r2SCAN-D4//PBE0-D3(BJ) predicts that the gas-phase reaction Ga(iPr)3 → Ga(iPr)2 + iPr (remark: not checked against measurements) has a bond dissociation enthalpy at 298 K of 239.4 kJ mol⁻¹.
ωB97M(2)//PBE0-D3(BJ) predicts that the gas-phase reaction NbF5(PH3) → NbF5 + PH3 (remark: not checked against measurements) has a bond dissociation enthalpy at 298 K of 50.8 kJ mol⁻¹.